{"formula": "MgTi2Rh3", "sg": "P4/mmm, no. 123", "case": "neutral Rh vacancy defect (VRh) (next to 4 Mg, 6 Rh and 4 Ti), 24-atom supercell, referenced to the pure elements", "xc": "WC", "remark": "doubtful: it includes the strain energy of another functional's geometry", "defect formation energy [eV]": 2.36}